compound & symmetry & system & method & remark & result \\
\hline
Sn7Pd5 & #5 & (001) face & the study of adsorption in HSE06+D4 (starting from r2SCAN's structures) & - & HSE06-D4 E_ad of H 0.03 eV; E_ads of CO (HSE06+D4) -0.96 eV; hydrogen adsorption energy minus CO adsorption energy from HSE06 with the D4 dispersion correction 0.99 eV \\
Ag2GeS3 & #36 & (310) face, slab: large & the study of adsorption in HSE06+D4 (starting from r2SCAN+rVV10's structures) & - & HSE06-D4 E_ad of H 0.57 eV \\
AgTlO2 & #166 & (01-12) face & the study of adsorption in HSE06+D4 (starting from r2SCAN's structures) & at this coverage & HSE06-D4 E_ad of H -1.212 eV \\
ZrTaN & P4/nmm & (001) surface & the study of adsorption in HSE06+D4 (starting from r2SCAN's structures) & - & HSE06-D4 E_ad of H 0.12 eV \\
Ni7CoSi8 & #2 & (-111) face & the study of adsorption in HSE06+D4 (starting from r2SCAN's structures) & - & HSE06-D4 E_ad of H -0.54 eV; E_ads of CO (HSE06+D4) -1.61 eV; hydrogen adsorption energy minus CO adsorption energy from HSE06 with the D4 dispersion correction 1.07 eV \\
Zn4NiZr & #160 & (10-11) face & the study of adsorption in HSE06+D4 (starting from r2SCAN's structures) & - & HSE06-D4 E_ad of H -0.66 eV; HSE06-D4 E_ad of S -1.74 eV; E_ads(H) − E_ads(S) (HSE06+D4) 1.08 eV \\
Zr2O & #60 & (121) face & the study of adsorption in HSE06+D4 (starting from r2SCAN's structures) & - & HSE06-D4 E_ad of H -1.40 eV \\
Al3Hf3C & #227 & (111) face & the study of adsorption in HSE06+D4 (starting from r2SCAN's structures) & - & HSE06-D4 E_ad of H -1.61 eV \\
ZrHfN & #31 & (012) face & the study of adsorption in HSE06+D4 (starting from r2SCAN's structures) & - & HSE06-D4 E_ad of H -1.543 eV \\
TiW3 & Fm-3m & (110) surface & the study of adsorption in HSE06+D4 (starting from r2SCAN's structures) & - & HSE06-D4 E_ad of H -1.27 eV \\
Pd4YLa & #63 & (150) face & the study of adsorption in HSE06+D4 (starting from r2SCAN's structures) & - & HSE06-D4 E_ad of H -1.06 eV; E_ads of CO (HSE06+D4) -1.74 eV; hydrogen adsorption energy minus CO adsorption energy from HSE06 with the D4 dispersion correction 0.68 eV \\
ordered Hf0.25Zr0.75N & #166 & (01-18) face & the study of adsorption in HSE06+D4 (starting from r2SCAN's structures) & - & HSE06-D4 E_ad of H -0.55 eV; HSE06-D4 E_ad of Cl -2.69 eV; E_ads(H) − E_ads(Cl) (HSE06+D4) 2.14 eV \\
CuHfGeAs & #129 & (001) face & the study of adsorption in HSE06+D4 (starting from r2SCAN's structures) & on one of two sides that nearly tie & HSE06-D4 E_ad of H -0.60 eV \\
wurtzite magnesium telluride & - & (10-10) face, slab: large & the study of adsorption in HSE06+D4 (starting from r2SCAN's structures) & - & HSE06-D4 E_ad of H 1.69 eV \\
InSbSe3 & Cmc21 & (010) surface & the study of adsorption in HSE06+D4 (starting from r2SCAN+rVV10's structures) & at this coverage & HSE06-D4 E_ad of H 1.26 eV \\
La2Pd2In & P4/mbm & (201) surface & the study of adsorption in HSE06+D4 (starting from r2SCAN's structures) & - & HSE06-D4 E_ad of H -0.61 eV; HSE06-D4 E_ad of S -2.43 eV; E_ads(H) − E_ads(S) (HSE06+D4) 1.82 eV \\